Relaxed structures from a DFT study of interstitial H near the interface of Al2O3 on In-terminated InP(001)

They can include metastable forms and reference structures, such as a clean host or a free molecule. Learned potentials proposed many of the starting structures, and made any amorphous part.

A periodic cell (Al58H3In56O98P48, net moment 1 μB), relaxed in r2SCAN:
263
Lattice="11.8136 0 0 0 11.8136 0 0.3338 0.4991 31.6408" pbc="T T T"
In 0.49 0.127 0.026
In 8.95 2.972 0.05
In 11.492 6.436 0.129
O 7.926 10.88 0.065
In 2.767 3.411 0.269
In 6.083 0.038 0.401
In 8.92 9.266 0.929
In 2.944 9.083 1.002
P 10.046 4.837 1.5
P 4.5 4.87 1.556
P 7.4 1.798 1.697
P 1.581 1.701 1.804
P 7.26 7.595 1.795
P 1.33 7.435 1.872
P 10.653 10.824 1.864
P 4.562 10.652 2.028
H 11.194 4.239 2.134
In 5.862 3.35 3.096
In 8.943 0.319 3.191
In 3.049 6.081 3.238
In 8.767 6.223 3.294
In 0.044 9.161 3.329
In 3.023 0.331 3.39
In 6.002 9.074 3.426
In 0.305 2.901 3.564
P 4.552 1.83 4.747
P 7.366 4.671 4.738
P 10.364 7.629 4.742
P 10.309 1.742 4.835
P 1.569 4.685 4.814
P 4.407 7.63 4.793
P 1.56 10.596 4.814
P 7.502 10.655 4.758
In 5.995 0.301 6.218
In 5.932 6.168 6.232
In 11.846 6.175 6.238
In 8.919 9.129 6.232
In 11.847 0.231 6.268
In 3.059 3.212 6.289
In 8.857 3.272 6.271
In 3.008 9.128 6.299
P 1.531 1.733 7.711
P 7.435 1.754 7.75
P 10.377 4.708 7.726
P 1.511 7.642 7.731
P 7.422 7.656 7.695
P 4.509 10.632 7.709
P 10.38 10.579 7.739
P 4.496 4.704 7.754
In 3.007 0.261 9.194
In 8.915 0.262 9.203
In 5.965 3.228 9.226
In 11.862 3.21 9.184
In 2.995 6.169 9.196
In 8.903 6.198 9.186
In 5.958 9.133 9.185
In 11.854 9.111 9.213
P 4.473 1.747 10.671
P 10.404 1.728 10.673
P 1.504 4.709 10.66
P 7.449 4.719 10.673
P 4.496 7.627 10.658
P 10.389 7.633 10.688
P 1.509 10.607 10.664
P 7.44 10.59 10.668
In 5.984 0.286 12.126
In 2.982 3.234 12.115
In 8.94 3.24 12.119
In 2.967 9.081 12.084
In 8.904 9.106 12.146
In 11.856 0.246 12.184
In 5.981 6.179 12.17
In 11.856 6.156 12.182
P 4.467 10.559 13.486
P 1.498 1.801 13.607
P 7.465 1.788 13.581
P 4.479 4.678 13.597
P 1.516 7.657 13.64
P 10.346 10.573 13.642
P 10.4 4.66 13.662
P 7.495 7.608 13.667
In 3.032 0.262 14.912
In 5.987 9.19 14.983
In 8.914 0.321 15.088
In 5.94 3.195 15.08
In 2.997 6.136 15.063
In 11.763 9.042 15.136
In 11.838 3.202 15.201
In 8.948 6.091 15.192
P 4.639 1.48 16.445
P 4.609 7.599 16.445
P 1.415 10.75 16.37
P 7.282 10.78 16.477
P 7.426 4.581 16.648
P 1.564 4.711 16.6
P 10.405 1.657 16.682
P 10.492 7.458 16.752
In 2.969 9.129 17.452
In 8.817 9.128 17.548
In 3.035 2.934 17.646
In 6.314 6.438 17.963
In 0.326 0.413 18.194
In 8.836 2.998 18.187
O 1.483 7.956 18.35
In 6.03 0.349 18.457
In 0.474 6.165 18.47
O 7.287 8.115 18.595
O 1.498 2.02 18.769
O 7.769 1.396 19.135
O 4.423 3.302 19.143
H 9.593 4.09 19.294
O 2.641 10.154 19.307
O 8.594 10.244 19.364
O 4.284 0.666 19.739
O 3.334 5.97 19.658
Al 1.283 8.996 19.741
O 5.599 10.235 19.801
O 0.674 4.581 19.902
Al 7.109 9.295 19.918
Al 4.561 4.808 19.987
O 6.034 5.814 19.957
O 11.381 9.323 19.973
O 11.525 11.767 20.115
Al 1.086 2.901 20.226
Al 10.074 10.652 20.326
Al 3.946 10.832 20.319
O 11.7 6.929 20.618
Al 4.339 2.213 20.73
Al 7.925 1.396 20.946
O 11.365 2.452 20.974
O 6.21 2.15 21.104
Al 3.041 6.785 21.136
O 2.23 8.309 21.086
O 2.557 2.909 21.216
O 9.491 0.436 21.329
Al 0.403 5.475 21.391
O 7.116 8.222 21.374
Al 6.155 6.702 21.53
Al 10.925 8.322 21.485
O 4.712 3.993 21.573
O 9.531 9.54 21.609
O 8.486 3.041 21.679
Al 11.33 0.796 21.812
O 3.154 10.615 21.985
Al 10.214 3.239 22.107
Al 6.644 3.65 22.107
O 2.067 5.624 22.128
O 4.493 6.884 22.131
O 7.255 11.917 22.109
O 4.228 1.143 22.321
O 10.877 4.865 22.384
O 1.208 0.876 22.534
O 6.866 5.415 22.532
Al 3.02 4.047 22.581
O 9.818 7.366 22.611
Al 2.123 9.226 22.619
Al 8.425 8.548 22.668
O 0.302 9.04 22.66
Al 5.904 1.034 22.785
Al 8.901 11.485 22.994
Al 2.818 12.099 22.987
O 10.796 11.444 23.218
O 10.932 2.25 23.401
O 6.436 2.643 23.55
Al 10.192 6 23.63
O 1.56 3.695 23.751
O 2.836 8.069 23.783
Al 1.003 2.006 23.944
O 4.097 4.709 23.865
O 8.483 9.957 23.852
Al 3.764 6.526 23.972
O 7.556 7.674 24.001
Al 11.728 10.197 23.971
O 8.752 1.096 24.122
Al 7.162 5.987 24.229
O 1.745 10.305 24.23
O 8.872 5.157 24.401
O 2.747 1.201 24.53
O 6.081 0.395 24.556
O 11.669 6.328 24.577
Al 7.249 1.707 24.781
Al 1.127 5.068 24.866
O 5.264 6.805 24.855
Al 10.238 1.592 25.054
Al 2.353 8.944 25.251
Al 8.117 8.921 25.276
O 12.021 1.385 25.385
Al 4.986 4.515 25.381
O 6.727 4.721 25.391
O 2.563 5.918 25.385
O 10.949 9.524 25.393
O 6.304 9.528 25.564
O 9.399 7.552 25.728
Al 8.468 4.088 25.84
O 10.163 3.277 25.927
Al 11.32 7.73 25.859
Al 5.358 8.127 26.05
Al 6.024 11.204 26.026
Al 3.648 1.358 26.051
O 4.573 2.919 26.118
O 7.762 2.464 26.227
O 0.994 4.241 26.445
O 1.198 8.279 26.378
O 3.684 8.713 26.364
O 9.688 12.229 26.434
O 4.515 11.768 26.723
O 8.535 9.687 26.877
Al 10.221 10.48 26.861
Al 0.717 0.94 26.973
O 4.464 5.279 27.006
Al 2.58 5.046 27.145
Al 11.354 3.558 27.224
O 11.057 6.497 27.18
Al 9.293 6.612 27.214
O 6.532 7.417 27.226
O 12.037 11.136 27.207
O 2.354 1.407 27.298
O 8.64 5.001 27.372
O 6.889 12.043 27.373
Al 8.397 1.215 27.533
Al 2.561 8.04 27.748
Al 4.789 3.592 27.881
O 11.503 1.96 28.012
O 1.884 6.382 28.111
Al 7.6 8.819 28.23
Al 5.545 6.273 28.26
O 3.045 3.751 28.368
O 10.764 9.412 28.384
O 4.122 7.49 28.533
Al 5.345 12.104 28.513
O 4.855 2.02 28.616
O 6.173 4.554 28.586
Al 12.039 6.103 28.553
O 8.809 7.448 28.632
O 6.024 9.647 28.603
O 8.646 2.595 28.691
Al 0.373 10.34 28.748
Al 7.911 4.165 28.805
O 11.642 4.395 28.816
Al 3.035 1.881 28.935
O 1.958 9.48 28.853
O 9.196 12.042 28.972
O 3.65 11.898 29.324
Al 10.604 1.207 29.371
Al 9.96 8.408 29.644
Al 5.14 8.498 29.57
O 8.408 9.502 29.745
O 11.425 7.12 29.775
O 6.108 7.042 29.904
O 11.758 11.692 29.864
Al 2.987 10.458 29.965
Al 8.023 11.178 29.963
O 6.424 11.993 29.994
O 1.716 2.12 30.147
Al 0.559 3.476 30.178
O 8.257 4.756 30.439
O 10.906 2.435 30.715
O 4.135 9.325 30.713
H 4.24 3.037 30.904
O 1.24 4.726 31.219
O 10.383 8.549 31.384
O 2.092 10.817 31.431
In 6.977 6.167 31.578

A periodic cell (Al58H3In56O98P48, net moment 1 μB), relaxed in r2SCAN:
263
Lattice="11.8136 0 0 0 11.8136 0 0.3338 0.4991 31.6408" pbc="T T T"
In 9.14 3.107 0.095
O 7.85 10.846 0.086
In 11.485 6.29 0.178
In 2.745 3.354 0.312
In 5.963 11.78 0.35
In 8.881 9.216 0.914
In 2.913 9.099 0.992
P 7.608 1.602 1.479
P 4.403 4.917 1.602
P 1.448 1.734 1.811
P 10.258 4.691 1.753
P 7.195 7.574 1.782
P 10.623 10.779 1.831
P 1.3 7.459 1.858
P 4.49 10.69 2.061
H 7.062 2.738 2.151
In 11.788 3.239 3.224
In 8.738 6.178 3.217
In 9.009 0.272 3.259
In 2.924 6.132 3.3
In 11.796 9.135 3.326
In 2.865 0.366 3.373
In 5.961 9.072 3.413
In 5.44 3.624 3.458
P 10.283 7.614 4.729
P 4.411 1.776 4.821
P 10.324 1.821 4.783
P 1.448 4.663 4.78
P 7.325 4.706 4.775
P 4.364 7.656 4.807
P 1.485 10.589 4.816
P 7.453 10.661 4.752
In 5.962 0.289 6.246
In 11.792 0.286 6.227
In 11.789 6.179 6.219
In 8.877 9.135 6.226
In 2.903 3.233 6.307
In 8.817 3.235 6.261
In 5.882 6.216 6.274
In 2.951 9.147 6.305
P 1.453 1.73 7.746
P 4.423 4.707 7.734
P 10.318 4.712 7.716
P 1.454 7.648 7.723
P 7.387 7.684 7.718
P 4.456 10.638 7.724
P 10.34 10.607 7.713
P 7.386 1.76 7.761
In 2.963 0.275 9.208
In 8.879 0.263 9.202
In 5.905 3.248 9.215
In 11.794 3.23 9.196
In 2.944 6.183 9.191
In 8.866 6.202 9.189
In 5.911 9.148 9.204
In 11.807 9.134 9.194
P 10.356 1.732 10.682
P 4.436 1.76 10.675
P 1.461 4.719 10.66
P 7.403 4.726 10.668
P 4.452 7.631 10.661
P 10.355 7.648 10.681
P 1.467 10.612 10.665
P 7.405 10.601 10.676
In 5.954 0.303 12.13
In 2.945 3.249 12.115
In 8.898 3.252 12.12
In 2.932 9.091 12.085
In 8.875 9.114 12.146
In 11.822 0.257 12.186
In 5.946 6.189 12.171
In 11.822 6.174 12.18
P 4.44 10.568 13.484
P 1.471 1.808 13.607
P 7.438 1.797 13.588
P 4.45 4.685 13.598
P 1.49 7.665 13.644
P 10.319 10.579 13.645
P 10.372 4.67 13.657
P 7.47 7.614 13.665
In 3.01 0.274 14.912
In 5.967 9.202 14.979
In 8.897 0.334 15.091
In 5.916 3.206 15.081
In 2.976 6.146 15.065
In 11.743 9.053 15.137
In 11.82 3.216 15.198
In 8.927 6.098 15.192
P 4.628 1.482 16.443
P 4.598 7.606 16.441
P 1.399 10.757 16.372
P 7.271 10.784 16.478
P 7.407 4.588 16.649
P 1.551 4.717 16.604
P 10.396 1.667 16.681
P 10.48 7.462 16.752
In 2.961 9.137 17.444
In 8.812 9.135 17.547
In 3.038 2.946 17.645
In 6.305 6.452 17.963
In 0.321 0.428 18.192
In 8.83 3.011 18.184
O 1.488 7.955 18.354
In 6.04 0.353 18.454
In 0.461 6.173 18.472
O 7.286 8.122 18.599
O 1.508 2.024 18.768
O 7.785 1.395 19.133
O 4.438 3.304 19.139
H 9.593 4.108 19.285
O 2.656 10.152 19.306
O 8.611 10.242 19.37
O 4.299 0.667 19.735
O 3.368 5.977 19.658
Al 1.3 8.996 19.745
O 5.614 10.238 19.811
O 0.698 4.587 19.903
Al 7.124 9.299 19.927
Al 4.587 4.807 19.985
O 6.061 5.812 19.959
O 11.399 9.326 19.985
O 11.54 11.769 20.116
Al 1.104 2.906 20.226
Al 10.092 10.652 20.331
Al 3.962 10.832 20.316
O 11.715 6.931 20.623
Al 4.358 2.213 20.725
Al 7.949 1.393 20.944
O 11.383 2.455 20.968
O 6.232 2.148 21.103
Al 3.069 6.788 21.136
O 2.25 8.307 21.089
O 2.579 2.911 21.213
O 9.513 0.436 21.335
Al 0.43 5.479 21.392
O 7.14 8.222 21.381
Al 6.182 6.7 21.531
Al 10.946 8.326 21.494
O 4.736 3.991 21.569
O 9.55 9.546 21.62
O 8.509 3.041 21.677
Al 11.349 0.801 21.816
O 3.174 10.614 21.983
Al 10.237 3.242 22.105
Al 6.669 3.648 22.104
O 2.095 5.627 22.127
O 4.521 6.887 22.134
O 7.277 11.913 22.107
O 4.251 1.142 22.313
O 10.907 4.865 22.387
O 1.231 0.874 22.528
O 6.893 5.412 22.532
Al 3.047 4.048 22.578
O 9.843 7.368 22.619
Al 2.145 9.226 22.623
Al 8.447 8.549 22.678
O 0.324 9.04 22.669
Al 5.928 1.036 22.777
Al 8.922 11.479 22.998
Al 2.841 12.1 22.978
O 10.816 11.444 23.229
O 10.958 2.241 23.39
O 6.462 2.642 23.548
Al 10.227 6.002 23.633
O 1.588 3.695 23.747
O 2.866 8.071 23.785
Al 1.032 2.003 23.94
O 4.128 4.711 23.86
O 8.506 9.955 23.866
Al 3.798 6.528 23.969
O 7.582 7.67 24.009
Al 11.754 10.199 23.982
O 8.77 1.093 24.126
Al 7.204 5.979 24.227
O 1.773 10.307 24.232
O 8.906 5.15 24.392
O 6.099 0.393 24.544
O 2.774 1.208 24.517
O 11.706 6.326 24.579
Al 7.266 1.707 24.785
Al 1.167 5.068 24.864
O 5.291 6.792 24.868
Al 10.269 1.574 25.042
Al 2.39 8.95 25.252
Al 8.15 8.911 25.289
O 12.052 1.365 25.376
Al 5.02 4.53 25.377
O 6.766 4.715 25.389
O 2.606 5.913 25.39
O 10.979 9.518 25.405
O 6.336 9.516 25.574
O 9.434 7.538 25.728
Al 8.507 4.077 25.829
O 10.197 3.264 25.901
Al 11.361 7.728 25.861
Al 3.673 1.366 26.035
Al 6.041 11.195 26.003
O 4.608 2.924 26.107
Al 5.392 8.115 26.067
O 7.788 2.458 26.238
O 1.03 4.24 26.437
O 1.237 8.277 26.374
O 3.72 8.721 26.365
O 9.72 12.21 26.427
O 4.535 11.767 26.705
O 8.575 9.667 26.897
Al 10.256 10.464 26.884
Al 0.739 0.932 26.974
O 4.516 5.277 27.02
Al 2.619 5.048 27.147
Al 11.383 3.56 27.203
O 11.101 6.514 27.192
Al 9.336 6.604 27.218
O 6.58 7.403 27.232
O 12.056 11.128 27.222
O 2.38 1.407 27.282
O 6.907 12.034 27.345
O 8.708 4.98 27.363
Al 8.428 1.179 27.51
Al 2.593 8.047 27.75
Al 4.841 3.59 27.872
O 11.535 1.968 27.998
O 1.924 6.385 28.112
Al 5.599 6.257 28.266
Al 7.65 8.795 28.253
O 3.091 3.749 28.358
O 10.799 9.396 28.43
O 4.163 7.495 28.524
Al 5.362 12.105 28.479
O 4.889 2.018 28.604
O 6.256 4.522 28.574
Al 12.081 6.108 28.564
O 8.849 7.423 28.645
O 6.084 9.621 28.637
O 8.81 2.564 28.665
Al 8.008 4.127 28.798
O 11.677 4.399 28.791
O 1.978 9.49 28.85
Al 0.384 10.364 28.782
Al 3.07 1.882 28.911
O 9.185 12.007 28.963
Al 10.536 1.285 29.336
O 3.682 11.895 29.303
Al 5.17 8.481 29.588
Al 10.001 8.361 29.683
O 11.47 7.09 29.815
O 8.454 9.475 29.783
O 6.123 7.007 29.915
O 11.726 11.742 29.853
Al 3.014 10.461 29.951
Al 8.025 11.147 29.968
O 6.433 11.988 29.956
O 1.776 2.131 30.13
Al 0.609 3.472 30.134
O 8.371 4.747 30.415
O 10.961 2.464 30.696
O 4.159 9.333 30.718
H 4.305 3.044 30.986
O 1.263 4.73 31.185
O 10.335 8.407 31.45
O 2.09 10.839 31.395
In 0.812 0.655 31.632
In 6.997 6.094 31.57

A periodic cell (Al58H3In56O98P48, charge +1), relaxed in HSE06:
263
Lattice="11.8136 0 0 0 11.8136 0 0.3338 0.4991 31.6408" pbc="T T T"
In 6.428 5.727 0.023
In 0.532 0.1 0.105
In 11.48 6.296 0.142
O 7.841 10.775 0.109
In 2.69 3.354 0.24
In 6.004 11.716 0.491
In 8.922 9.192 0.909
In 2.925 9.039 0.998
H 9.475 3.951 1.282
P 4.486 4.774 1.545
P 7.399 1.745 1.599
P 1.537 1.721 1.831
P 7.318 7.472 1.805
P 10.645 10.751 1.836
P 10.402 4.802 1.931
P 1.331 7.389 1.852
P 4.503 10.573 2.106
In 5.893 3.298 3.091
In 8.985 0.309 3.157
In 3.054 6.078 3.246
In 0.054 3.165 3.289
In 0.054 9.115 3.33
In 2.97 0.344 3.41
In 8.835 6.183 3.391
In 5.986 8.972 3.417
P 4.568 1.795 4.72
P 1.564 4.633 4.735
P 7.366 4.626 4.739
P 7.514 10.596 4.67
P 10.345 1.754 4.757
P 4.416 7.576 4.807
P 10.382 7.642 4.787
P 1.548 10.57 4.803
In 6.009 0.24 6.173
In 11.837 0.248 6.218
In 3.039 3.191 6.237
In 8.875 3.204 6.242
In 0.08 6.137 6.211
In 8.923 9.14 6.242
In 5.937 6.114 6.252
In 3.004 9.108 6.288
P 1.534 1.712 7.676
P 7.435 1.704 7.71
P 4.477 4.658 7.733
P 10.39 4.675 7.678
P 1.522 7.616 7.716
P 7.429 7.635 7.672
P 4.519 10.601 7.681
P 10.391 10.593 7.717
In 3.011 0.241 9.162
In 8.918 0.244 9.197
In 5.964 3.186 9.191
In 11.867 3.19 9.159
In 3.003 6.144 9.189
In 8.921 6.166 9.152
In 5.962 9.103 9.171
In 11.855 9.098 9.182
P 4.474 1.72 10.645
P 1.506 4.684 10.641
P 7.452 4.688 10.629
P 4.499 7.606 10.644
P 1.516 10.587 10.634
P 7.441 10.567 10.649
P 10.409 1.715 10.652
P 10.393 7.614 10.654
In 5.982 0.263 12.107
In 2.986 3.209 12.096
In 8.937 3.222 12.098
In 5.991 6.149 12.142
In 2.971 9.066 12.068
In 8.907 9.08 12.122
In 11.865 0.231 12.157
In 11.861 6.143 12.155
P 4.465 10.547 13.475
P 1.504 1.778 13.592
P 7.461 1.768 13.561
P 4.486 4.654 13.574
P 10.4 4.651 13.632
P 1.519 7.64 13.621
P 7.494 7.588 13.642
P 10.352 10.555 13.608
In 3.035 0.246 14.911
In 3.006 6.115 15.038
In 5.986 9.17 14.962
In 8.911 0.291 15.054
In 5.943 3.177 15.066
In 11.768 9.037 15.11
In 11.84 3.196 15.168
In 8.955 6.079 15.168
P 4.637 1.474 16.449
P 4.605 7.585 16.428
P 1.412 10.74 16.368
P 7.28 10.763 16.459
P 10.39 1.654 16.638
P 7.427 4.576 16.627
P 1.573 4.691 16.583
P 10.495 7.453 16.725
In 2.96 9.108 17.437
In 8.805 9.104 17.526
In 3.038 2.924 17.66
In 6.31 6.425 17.952
In 0.305 0.443 18.151
In 8.813 2.969 18.156
In 6.033 0.337 18.449
In 0.486 6.151 18.443
O 1.487 7.94 18.354
O 7.283 8.097 18.584
O 1.486 2.024 18.775
O 7.74 1.397 19.155
O 4.415 3.297 19.163
H 9.572 4.018 19.299
O 2.678 10.125 19.298
O 8.607 10.215 19.345
O 3.329 5.958 19.672
Al 1.303 8.988 19.737
O 4.314 0.665 19.767
O 5.622 10.241 19.802
O 0.655 4.58 19.901
Al 7.119 9.278 19.902
Al 4.558 4.803 20.002
O 6.028 5.812 19.952
O 11.415 9.34 19.993
O 11.488 11.786 20.068
Al 1.088 2.906 20.235
Al 10.073 10.636 20.31
Al 3.963 10.828 20.316
O 11.701 6.934 20.615
Al 4.351 2.215 20.75
Al 7.922 1.412 20.965
O 11.384 2.451 21.025
Al 3.036 6.782 21.139
O 2.242 8.313 21.091
O 6.217 2.171 21.151
O 2.561 2.911 21.224
O 9.486 0.439 21.338
Al 0.393 5.482 21.382
O 7.119 8.216 21.372
Al 6.157 6.697 21.519
Al 10.94 8.326 21.484
O 4.711 4.001 21.592
O 9.541 9.527 21.592
O 8.496 3.048 21.71
Al 11.338 0.768 21.764
O 3.15 10.642 21.979
Al 10.221 3.241 22.139
Al 6.664 3.662 22.136
O 2.057 5.628 22.135
O 4.495 6.878 22.127
O 7.271 11.968 22.176
O 4.242 1.166 22.363
O 10.875 4.877 22.394
O 1.196 0.886 22.547
O 6.876 5.43 22.547
Al 3.022 4.055 22.578
O 9.823 7.377 22.619
Al 2.132 9.245 22.61
Al 8.435 8.559 22.66
O 0.312 9.046 22.665
Al 5.916 1.078 22.836
Al 8.912 11.525 23.017
Al 2.817 12.123 22.995
O 10.808 11.465 23.203
O 10.913 2.32 23.483
O 6.47 2.676 23.601
Al 10.189 6.013 23.631
O 1.566 3.702 23.75
O 2.861 8.093 23.767
O 8.504 9.976 23.84
Al 0.962 2.029 23.934
O 4.095 4.726 23.872
Al 3.778 6.544 23.949
O 7.568 7.705 24.017
Al 11.738 10.213 23.953
O 8.77 1.094 24.213
Al 7.159 6.019 24.24
O 1.749 10.311 24.227
O 8.877 5.196 24.452
O 6.093 0.448 24.633
O 2.743 1.192 24.556
O 11.66 6.353 24.582
Al 7.271 1.742 24.842
Al 1.131 5.099 24.823
O 5.282 6.83 24.834
Al 10.231 1.642 25.125
Al 2.362 8.946 25.231
Al 8.135 8.96 25.267
O 12.013 1.415 25.405
Al 4.985 4.538 25.377
O 6.726 4.754 25.417
O 2.55 5.96 25.352
O 10.96 9.561 25.39
O 6.324 9.578 25.588
O 9.407 7.601 25.747
Al 8.455 4.142 25.892
Al 11.326 7.756 25.854
O 10.14 3.31 26.023
Al 5.375 8.163 26.012
Al 3.668 1.379 26.058
O 4.573 2.954 26.134
Al 6.055 11.245 26.095
O 7.776 2.506 26.309
O 3.695 8.722 26.345
O 0.997 4.282 26.413
O 1.204 8.316 26.377
O 9.687 0.473 26.565
O 4.551 11.822 26.786
O 8.552 9.732 26.872
Al 10.239 10.498 26.85
Al 0.757 0.943 26.955
O 4.425 5.331 26.976
Al 2.561 5.09 27.099
Al 11.415 3.565 27.22
O 11.056 6.531 27.186
Al 9.301 6.662 27.221
O 6.495 7.469 27.244
O 12.039 11.157 27.218
O 2.375 1.42 27.307
O 8.588 5.073 27.427
O 6.911 12.087 27.467
Al 8.372 1.303 27.636
Al 2.57 8.074 27.73
Al 4.728 3.654 27.879
O 11.55 1.962 28.013
O 1.89 6.417 28.088
Al 5.457 6.363 28.25
Al 7.631 8.874 28.232
O 2.994 3.792 28.337
O 10.798 9.4 28.373
Al 12.053 6.116 28.54
O 4.833 2.102 28.649
O 6.035 4.683 28.633
O 8.8 7.476 28.647
O 4.105 7.561 28.563
Al 5.338 12.199 28.563
O 6.087 9.697 28.662
Al 0.425 10.296 28.712
O 11.63 4.409 28.798
O 2.013 9.507 28.843
Al 3.009 1.937 28.946
O 8.297 2.763 28.922
Al 7.745 4.436 28.868
O 9.181 0.459 29.148
Al 10.805 1.089 29.37
O 3.652 11.963 29.363
Al 9.99 8.401 29.647
Al 5.154 8.562 29.579
O 8.503 9.589 29.695
O 11.455 7.102 29.791
O 6.084 7.099 29.941
O 11.858 11.598 29.889
Al 3.006 10.506 29.98
Al 7.998 11.216 29.988
O 1.658 2.138 30.141
O 6.417 12.069 30.054
Al 0.48 3.475 30.181
O 10.833 2.402 30.63
O 8.045 4.858 30.595
O 4.162 9.383 30.725
H 4.158 3.114 30.794
In 8.767 2.88 31.012
O 1.169 4.724 31.216
O 10.327 8.412 31.403
O 2.128 10.825 31.459
